Calculated properties

Q: What does DFT-r2SCAN give for the point defect N_{B} in Co₂NiB (C2) (1 in 8)?
A: The N(E) within ~0.4 eV of EF is 0.739 states/eV per atom, the near-EF spin polarization is -51.70 %, the cell spin magnetic moment is 25.86 μ_B and the highest spin magnetic moment among all atomic sites is 1.853 μ_B.

Q: What does SCAN give for niobium monoxide (Pm3̄m)?
A: The N(E) within ~0.4 eV of EF is 0.351 states/eV per atom.